Compound	Symmetry	System	Method	Remark	Result
B20 PtAl	P213	-	MS-PBEl	-	density of states N(E) averaged over approximately EF ± 0.2 eV 0.197 states/eV per atom
orthorhombic B₃N₂P	Imm2	+3.6% isotropic strain within the (100) plane	GGA-PBEsol	-	frequency of the lowest Γ-point optical mode (negative values denote imaginary frequencies) 360.2 cm^-1
trigonal Ge₂Bi₂S₅	P3̄m1	-	LDA	-	atomic volume 22 Å3/atom
orthorhombic W₂Mo₂Ru₃Pt	Cmm2	-	GGA-PBEsol	-	intrinsic resistivity at 300 K 34 micro-ohm cm
orthorhombic Cs₂Li₄AsSb	Pmm2	-	GGA-PBEsol	-	calculated Eg (direct) 0.705 eV
monoclinic BiSb₃Se₄Te₂	Cm	-	optB86b-vdW	doubtful: it includes the strain energy of another functional's geometry	heat of formation -0.3 eV/atom
PdS2Cl6	P-1	at 3 GPa	HSE06+D3	-	calculated Eg (direct) 2.878 eV
GeAsSe	Pnna	+2.25% uniaxial strain along [010]	RS-DDH	-	calculated band gap 2.1 eV
orthorhombic Ti₂IrSi₂	Immm	-	HSE	-	calculated band gap 0.0 eV
cubic CdAg₅	F4̄3m	-	r2SCAN-L	-	heat of formation 0.1 eV/atom
tetragonal Mg₂Y₂CuAu₃	I4mm	-	r²SCAN	-	volumetric mass density 9.201 g/cc; average nearest-neighbor distance 2.895 Å; a-axis lattice constant 4.826 Å; c-axis length 13.65 Å; average distance from the Cu site to its 9 nearest neighbors 2.953 Å
NaRhS2	P-3m1	+1% uniaxial strain along [11-20]	HSE	-	calculated Eg (direct) 2.265 eV